DFT results

Ba2Ca2SiGeS8 [Pm] | PET-MAD-S 1.6 (machine-learned potential) (remark: doubtful: the cell and its end members may not have kept one structure) | enthalpy of mixing ΔH_mix from the P21/m end members BaCaGeS₄ and BaCaSiS₄: 0.826 meV/atom